We ran LAK ΔSCF on r²SCAN geometries on an In atom (with a share of the trapped electrons; neighbours O at 2.17, 2.22, 2.26 and 2.49 Å; nearest metal Zn at 3.07 Å; 3.99 Å from the defect) at interstitial H (charge -1; as a hydroxyl; nearest metals Zn at 2.2 Å, In at 2.4 Å, Zn at 2.5 Å, In at 2.6 Å and Zn at 2.6 Å) in amorphous In-Zn mixed oxide with a molar In-to-Zn ratio of 1:3 (remark: not checked against measurements; a learned potential made the glass; it may ionize in a larger cell; metals trap two of the electrons, and in HSE06 such forms are almost never as stable as charge +1; includes a lasting rearrangement of the glass; without the cell's charged background, about 0.2 eV higher per unit of positive charge) and found that its core-level In 3d binding-energy shift (relative to its element's mean in the defect-free film) is -0.69 eV.
We ran DFT (PBEsol) on TiO2 in the anatase structure with Ti-site substitution of 4 Si per 8 f.u. (one quasi-random cell, stress-free, space group P2221, the ideal anatase cell's axes a ≤ b) (remark: not checked against measurements) and found that its lattice constant a is 3.631 Å, its lattice constant b is 3.631 Å, its lattice constant c is 9.102 Å, its volume per formula unit is 30.00 Å³ and its largest deviation of a cell angle from 90° is 0.1 degrees.
When the initial uptake of (ethylcyclopentadienyl)(pyrrolyl)ruthenium after the inhibitor acetic acid (100 Pa; a layer with a one-molecule gap in each cell wherever it stays, which leaves SiOCH with none) on pristine Ru(0001) against a methylated amorphous SiO2 model of SiOCH bearing 2.8 Si-CH3 and 1.4 OH groups per nm² (precursor at 10 Pa) is calculated with transition-state theory on rev-vdW-DF2//r²SCAN+rVV10 (no better than guessing on published processes) (remark: this method missed its lab check on sticking probabilities; first steps on ideal surfaces, not a film's selectivity; one patch of a glass that a learned potential made; the slab may have a lower form; this approach missed its lab check on selectivity; uptake on Ru(0001) is rough), the log10 of the uptake rate on Ru(0001) over that on SiOCH (150 °C) is -7.8, the log10 of the uptake rate on Ru(0001) over that on SiOCH (250 °C) is -7.2 and the log10 of the uptake rate on Ru(0001) over that on SiOCH (350 °C) is -6.7.
When the Mo–Ba pair (neutral atoms, isolated) (lowest electronic state found) is calculated with scalar-relativistic r²SCAN, the highest occupied orbital energy (0.8 Å apart) is -4.42 eV, the highest occupied orbital energy (0.9 Å apart) is -4.06 eV, the highest occupied orbital energy (1 Å apart) is -4.25 eV, the highest occupied orbital energy (1.1 Å apart) is -5.02 eV, the highest occupied orbital energy (1.2 Å apart) is -4.56 eV and the highest occupied orbital energy (1.3 Å apart) is -4.37 eV.
When a surface N atom (bonded to 5 Ti, and to Si of the adsorbate; level with the adsorbate-free surface's top heavy atom) beside intact adsorbed SiH3(NiPr2) on bare TiN(100) (coverage 0.86 per nm²) is calculated with RPBE ΔSCF on r²SCAN+rVV10 geometries (remark: its lab check passed, but had no case like this), the core-level N 1s binding energy (from the Fermi level, calibrated to one measured line) is 397.41 eV and the core-level N 1s binding-energy shift (relative to the substrate's own line) is 0.19 eV.
We ran r²SCAN+rVV10//rev-vdW-DF2 on (CH3)3CNH2* on Ru(0001) at an EtCp precoverage of 1.9 nm⁻² (1.59 nm² cell) (remark: the same calculation in rev-vdW-DF2 missed its lab check on clean surfaces; the clean surface's cell may differ in width) and found that its change in adsorption energy from the clean surface (positive if weaker) is 0.47 eV.
We ran r2SCAN meta-GGA on B segregant at the Ta-terminated Ir(111)/WC-type TaN(0001) coincidence interface (one solute atom per 1.02 nm², matched at 16:13 surface cells, rotated by 13.9°, TaN strained by 2.7% and 2.7%) (remark: not checked against measurements; an idealized interface, with no sites tried inside the TaN; the host has moments that may be an artifact; the conductor would break within itself first) and found that its free-surface segregation energy from an interstitial site in bulk Ir (negative if bound) (solute on the TaN fracture surface) is -1.30 eV.
When an O atom (bonded to 2 In and 2 Zn; 2.66 Å from the defect) at an O vacancy holding two H (charge 0; as two H on metals; the missing O was bonded to 1 In and 3 Zn; nearest metals Zn at 1.9 Å, Zn at 1.9 Å, In at 2.1 Å, Zn at 2.2 Å and In at 3.6 Å) in amorphous In-Ga-Zn oxide (In:Ga:Zn = 5:1:6) is calculated with r2SCAN meta-GGA (remark: such values missed their lab check; a learned potential made the glass), the quadrupole coupling C_Q of ¹⁷O is 1.40 MHz and the field-gradient asymmetry η is 0.12.